First-principles data

PbCdTe₂ [R-3m], (11-20) face, 4.4 Å film / r2SCAN (remark: doubtful: it includes the strain energy of another functional's geometry) / surface energy σ 0.1 J/m2
indium nitride, (11-20) face, 7.1 Å film / PET-MAD-S 1.6 (machine-learned potential) / surface energy σ 1.5 J/m2
baddeleyite-type TaNO, (001) face, 10.3 Å film / SCAN (remark: doubtful: it includes the strain energy of another functional's geometry) / surface energy σ 1.8 J/m2
Ge₂N₂O [Imm2], (110) face, 8.8 Å film / PET-MAD-S 1.6 (machine-learned potential) / surface energy σ 1.8 J/m2
TaMoN₂ [P-3m1], (10-10) face, 7.5 Å film / PET-OMat-S (machine-learned potential) / surface energy σ 1.9 J/m2
Au3In [Pmmn], (100) surface, 7.1 Å film / PET-OMat-S (machine-learned potential) / surface energy σ 0.5 J/m2
CoCrSi₂ [P2₁], (001) face, 13.6 Å film / PBEsol / surface energy σ 2.5 J/m2
PdSn₄ [Ccce], (110) face, 8.6 Å film / PBE / surface energy σ 0.5 J/m2
GaAlAsSb [P3m1], (11-20) face, 8.4 Å film / r2SCAN / surface energy σ 0.6 J/m2
molybdenum diarsenide [C2/m], (100) face, 15.8 Å film / LDA (remark: doubtful: it includes the strain energy of another functional's geometry) / surface energy σ 1.5 J/m2
rock-salt YN [Fm-3m], (001) surface, 7.3 Å film / BLYP (remark: doubtful: it includes the strain energy of another functional's geometry) / surface energy σ 0.9 J/m2
IrGe [Pnma], (010) face, 7.1 Å film / r2SCAN / surface energy σ 1.7 J/m2